Simulation summary

[r2SCAN+rVV10] Cu2In2Te3S(210) surface [C2, no. 5]: surface energy = 0.5 J/m²
[r2SCAN meta-GGA] LaCuOS [P4/nmm], (103) surface: surface energy = 0.8 J/m²
[r2SCAN+rVV10] NaNdBr4(010) surface [P-1, no. 2]: surface energy = 0.2 J/m²
[r2SCAN meta-GGA] TaNb12In3(001) surface [Pmmm, no. 47]: surface energy = 2.1 J/m²
[r2SCAN meta-GGA] LaRhGe2 [Cmcm], (111) surface: surface energy = 1.1 J/m²
[r2SCAN meta-GGA] SrSiN2(100) surface [P2_1/c, no. 14]: surface energy = 0.7 J/m²
[r2SCAN meta-GGA] CaSnGeO5 [C2/c], (100) surface: surface energy = 0.9 J/m²
[r2SCAN meta-GGA] BaSrHfZrO6(210) surface [F-43m, no. 216]: surface energy = 1.5 J/m²
[r2SCAN+rVV10] BaSn3O4(10-10) surface [P-62c, no. 190]: surface energy = 0.6 J/m²
[r2SCAN meta-GGA] V3N2(10-14) surface [R-3c, no. 167]: surface energy = 2.5 J/m²
[r2SCAN meta-GGA] SrRu4Sb12 [Im-3], (100) surface: surface energy = 0.8 J/m²
[r2SCAN+rVV10] CdCrO4 [Cmcm], (010) surface, no spin: surface energy = 0.7 J/m²
[r2SCAN meta-GGA] YZr4N6 [Cmcm], (130) surface: surface energy = 1.6 J/m²
[r2SCAN meta-GGA] BaAuSi [P213], (210) surface: surface energy = 0.7 J/m²
[r2SCAN meta-GGA] Fe3Ir(110) surface [P4/mmm, no. 123]: surface energy = 2.8 J/m²
[r2SCAN+rVV10] InAsTe3(01-18) surface [R3m, no. 160]: surface energy = 0.3 J/m²